When Al2TeO6 (space group #60) is calculated with DFT (r2SCAN), the rigidity modulus is 144 GPa and the E-modulus is 358 GPa. When CsSnBi (space group #36) is calculated with DFT (r2SCAN), the rigidity modulus is 5 GPa and the E-modulus is 14 GPa. We ran r²SCAN+rVV10 on Cs4Pb3Ge (space group P-43n) and found that its rigidity modulus is 5 GPa and its E-modulus is 13 GPa. When Ga4Se3S (space group P63/mmc) is calculated with r²SCAN+rVV10, the rigidity modulus is 20 GPa and the E-modulus is 50 GPa. We ran DFT (r2SCAN) on ScAl3O6 (space group #146) and found that its rigidity modulus is 127 GPa and its E-modulus is 322 GPa. We ran DFT (r2SCAN) on δ-BiB3O6 and found that its rigidity modulus is 115 GPa and its E-modulus is 274 GPa. We ran r²SCAN+rVV10 on Ag2GaAlSe4 (space group I-4) and found that its rigidity modulus is 15 GPa and its E-modulus is 42 GPa. We ran r²SCAN+rVV10 on Cs2Cd4ZnSnSe8 (space group #15) and found that its rigidity modulus is 11 GPa and its E-modulus is 30 GPa. We ran r²SCAN+U+rVV10 on Cu(BF4)F (space group #85) and found that its rigidity modulus is 27 GPa and its E-modulus is 70 GPa. We ran r²SCAN+rVV10 on SnGeTe2 (space group R3m) and found that its rigidity modulus is 24 GPa and its E-modulus is 58 GPa. We ran r²SCAN+U on Cu3CdSi4O12 (space group #204) and found that its rigidity modulus is 176 GPa and its E-modulus is 436 GPa. We ran r²SCAN+rVV10 on ZnIr2Se4 (space group #227) and found that its rigidity modulus is 44 GPa and its E-modulus is 116 GPa.